Simulation summary

gaseous RuClBr3, name: tribromochlororuthenium by ωB97M-V//ωB97X-D3(BJ) => ruthenium 4d content of the orbital vacated by vertical electron removal 54 %, bromine 4p content of the orbital vacated by vertical electron removal 36 %, chlorine 3p content of the orbital vacated by vertical electron removal 9 %, root-mean-square (RMS) radius of the orbital from which the electron is removed in vertical ionization 1.9 Å
gaseous Ru(allyl)Br, name: (allyl)bromoruthenium by ωB97M-V//ωB97X-D3(BJ) => ruthenium 4d content of the orbital vacated by vertical electron removal 73 %, bromine 4p content of the orbital vacated by vertical electron removal 19 %, root-mean-square (RMS) radius of the orbital from which the electron is removed in vertical ionization 1.6 Å
gaseous Ru(CO)(PF3), name: carbonyl(trifluorophosphine)ruthenium by ωB97M-V//ωB97X-D3(BJ) (remark: a ground state's spin is unsure) => ruthenium 4d content of the orbital vacated by vertical electron removal 82 %, ruthenium 5s content of the orbital vacated by vertical electron removal 12 %, root-mean-square (RMS) radius of the orbital from which the electron is removed in vertical ionization 1.3 Å
gaseous Ru(dmbd), name: (2,3-dimethylbutadiene)ruthenium by ωB97M-V//ωB97X-D3(BJ) => ruthenium 4d content of the orbital vacated by vertical electron removal 93 %, root-mean-square (RMS) radius of the orbital from which the electron is removed in vertical ionization 1.2 Å